BaOsF6 (space group R-3) / r2SCAN / distance between the nearest osmium and fluorine atoms 1.95 Å / distance between the nearest barium and fluorine atoms 2.80 Å
Na4RuH6 (space group R-3c) / r2SCAN / distance between the nearest ruthenium and hydrogen atoms 1.74 Å / distance between the nearest sodium and hydrogen atoms 2.31 Å
AgInSnSe4 (space group Imma) / r2SCAN+rVV10 / distance between the nearest silver and selenium atoms 2.58 Å / distance between the nearest tin and selenium atoms 2.69 Å / distance between the nearest indium and selenium atoms 2.74 Å
TiGe2O6 (space group C2/c) / r2SCAN / distance between the nearest germanium and oxygen atoms 1.73 Å / distance between the nearest titanium and oxygen atoms 1.82 Å
CaF2-type NiSi2 / r2SCAN / distance between the nearest nickel and silicon atoms 2.33 Å
KSn2Cl5 (space group I4/mcm) / r2SCAN+rVV10 / distance between the nearest tin and chlorine atoms 2.60 Å / distance between the nearest potassium and chlorine atoms 3.33 Å
Cu2Al2Te3S (space group C2) / r2SCAN+rVV10 / distance between the nearest copper and sulfur atoms 2.29 Å / distance between the nearest aluminum and sulfur atoms 2.30 Å / distance between the nearest copper and tellurium atoms 2.56 Å
TlBe2(BO3)F2 (space group R32) / r2SCAN / distance between the nearest boron and oxygen atoms 1.37 Å / distance between the nearest beryllium and fluorine atoms 1.53 Å / distance between the nearest thallium and fluorine atoms 2.82 Å
Ba2ZrSnO6 (space group Fm-3m) / r2SCAN / distance between the nearest tin and oxygen atoms 2.07 Å / distance between the nearest zirconium and oxygen atoms 2.09 Å / distance between the nearest barium and oxygen atoms 2.95 Å
Ir2S3 (space group Pbcn) / r2SCAN / distance between the nearest iridium and sulfur atoms 2.31 Å
AgPS (space group Pnma) / r2SCAN / distance between the nearest phosphorus and sulfur atoms 2.07 Å / distance between the nearest silver and phosphorus atoms 2.41 Å
Zn2Sn2SbP3 (space group C2) / r2SCAN+rVV10 / distance between the nearest zinc and phosphorus atoms 2.37 Å / distance between the nearest tin and phosphorus atoms 2.52 Å / distance between the nearest zinc and antimony atoms 2.61 Å
Ba2LaWO6 (space group C2/m) / r2SCAN+U / distance between the nearest tungsten and oxygen atoms 1.92 Å / distance between the nearest lanthanum and oxygen atoms 2.37 Å / distance between the nearest barium and oxygen atoms 2.74 Å
K2GeAs2 (space group Ibam) / r2SCAN+rVV10 / distance between the nearest germanium and arsenic atoms 2.46 Å / distance between the nearest potassium and arsenic atoms 3.37 Å
LiGaAs2O7 (space group C2) / r2SCAN / distance between the nearest arsenic and oxygen atoms 1.66 Å / distance between the nearest gallium and oxygen atoms 1.92 Å / distance between the nearest lithium and oxygen atoms 2.02 Å
Ba2RhNbO6 (space group Fm-3m) / r2SCAN / distance between the nearest niobium and oxygen atoms 1.99 Å / distance between the nearest rhodium and oxygen atoms 2.06 Å / distance between the nearest barium and oxygen atoms 2.86 Å